Computed values

1. A15 Nb3Sn in Pm-3n, Ta substituting for Nb, 1 in 24: N12 (remark: doubtful: it includes the strain energy of another functional's geometry) ΔE_sub 0.2 eV